Computed values

second intermediate in the aqueous cleavage of the Si-O bond of Si(C6H5)(OH)2-OSiH3 (a cluster model of a low-k film or a silane's monolayer) by H3PO4, 3 further explicit waters, etchant at 1 mol/L, associative path; at this point: adduct; ωB97M-V/SMD//B3LYP-D4; Si–O(leaving group) Wiberg bond index: 0.35; IAO partial charge of the central Si: 1.78 e; partial charge on the leaving oxygen from intrinsic atomic orbital analysis: -0.84 e
second transition state in the aqueous cleavage of the Si-O bond of Si(CH3)(OH)2-OSiH3 (a cluster model of a low-k organosilicate) by F⁻, 6 further explicit waters, etchant at 1 mol/L, associative path; at this point: Si-O breaks; ωB97M-V/SMD//B3LYP-D4; Si–O(leaving group) Wiberg bond index: 0.23; IAO partial charge of the central Si: 1.83 e; partial charge on the leaving oxygen from intrinsic atomic orbital analysis: -1.04 e
the first transition state in the aqueous cleavage of the Si-O bond of Si(OH)F2-OSiH3 (a cluster model of SiO2) by HF, 2 further explicit waters, etchant at 1 mol/L, associative path; at this point: Si-F forms and H transfer; ωB97M-V/SMD//B3LYP-D4; Si–O(leaving group) Wiberg bond index: 0.75; IAO partial charge of the central Si: 2.02 e; partial charge on the leaving oxygen from intrinsic atomic orbital analysis: -1.02 e; bond order (Wiberg) of the nascent Si–F bond: 0.19
intermediate in the aqueous cleavage of the Si-O bond of Si(CH3)(OH)2-OSiH3 (a cluster model of a low-k organosilicate) by F⁻, 2 further explicit waters, etchant at 1 mol/L, associative path; at this point: adduct; ωB97M-V/SMD//B3LYP-D4; Si–O(leaving group) Wiberg bond index: 0.51; IAO partial charge of the central Si: 1.81 e; partial charge on the leaving oxygen from intrinsic atomic orbital analysis: -1.02 e; Si–F Wiberg index for the newly created bond: 0.44
the third transition state in the aqueous cleavage of the Si-O bond of SiF3-OSi(OH)3 (a cluster model of SiO2) by OH⁻, 6 further explicit waters, etchant at 1 mol/L, associative path; at this point: Si-O forms; ωB97M-V/SMD//B3LYP-D4; Si–O(leaving group) Wiberg bond index: 0.61; IAO partial charge of the central Si: 1.99 e; partial charge on the leaving oxygen from intrinsic atomic orbital analysis: -1.04 e; bond order (Wiberg) of the nascent Si–O bond: 0.06
transition state 4 for HF-mediated Si-O bond scission in SiF<sub>3</sub>-OSi(OH)<sub>3</sub>, a cluster model of SiO<sub>2</sub>, in aqueous solution, 6 further explicit waters, etchant at 1 mol/L, associative path; at this point: Si-O breaks and H transfer; ωB97M-V/SMD//B3LYP-D4; Si–O(leaving group) Wiberg bond index: 0.07; IAO partial charge of the central Si: 2.03 e; partial charge on the leaving oxygen from intrinsic atomic orbital analysis: -0.91 e
the third transition state in the aqueous cleavage of the Si-O bond of SiF3-OAl(OH)3⁻ (a cluster model of a silicate of Al) by HF with H3O⁺, 3 further explicit waters, etchant at 1 mol/L, its parts already together, associative path; at this point: Si-O forms; ωB97M-V/SMD//B3LYP-D4; Si–O(leaving group) Wiberg bond index: 0.57; IAO partial charge of the central Si: 2.05 e; partial charge on the leaving oxygen from intrinsic atomic orbital analysis: -0.85 e; bond order (Wiberg) of the nascent Si–O bond: 0.06
the first transition state in the aqueous cleavage of the Si-O bond of SiF3-OSi(OH)3 (a cluster model of SiO2) by HF2⁻, 4 further explicit waters, etchant at 1 mol/L, associative path; at this point: Si-F forms and H transfer; ωB97M-V/SMD//B3LYP-D4; Si–O(leaving group) Wiberg bond index: 0.77; IAO partial charge of the central Si: 2.09 e; partial charge on the leaving oxygen from intrinsic atomic orbital analysis: -1.02 e; bond order (Wiberg) of the nascent Si–F bond: 0.19
second intermediate in the aqueous cleavage of the Si-O bond of Si(NH2)(OH)2-OSiH3 (a cluster model of silicon oxynitride) by H2F3⁻, 3 further explicit waters, etchant at 1 mol/L, associative path; at this point: adduct; ωB97M-V/SMD//B3LYP-D4; Si–O(leaving group) Wiberg bond index: 0.53; IAO partial charge of the central Si: 1.87 e; partial charge on the leaving oxygen from intrinsic atomic orbital analysis: -1.02 e
third activated complex of the reaction in which HF splits the silicon–oxygen bond of Si(OH)<sub>2</sub>F-OSi(OH)<sub>3</sub> (a cluster mimicking SiO<sub>2</sub>) in aqueous solution, 2 further explicit waters, etchant at 1 mol/L, associative path; at this point: Si-O breaks; ωB97M-V/SMD//B3LYP-D4; Si–O(leaving group) Wiberg bond index: 0.26; IAO partial charge of the central Si: 2.00 e; partial charge on the leaving oxygen from intrinsic atomic orbital analysis: -0.87 e
the second transition state in the aqueous cleavage of the Si-O bond of Si(CH2CH2CF3)(CH3)2-OSiH3 (a cluster model of a silylated oxide or low-k film) by HF2⁻, 3 further explicit waters, etchant at 1 mol/L, associative path; at this point: Si-O breaks and H transfer; ωB97M-V/SMD//B3LYP-D4; Si–O(leaving group) Wiberg bond index: 0.19; IAO partial charge of the central Si: 1.56 e; partial charge on the leaving oxygen from intrinsic atomic orbital analysis: -0.95 e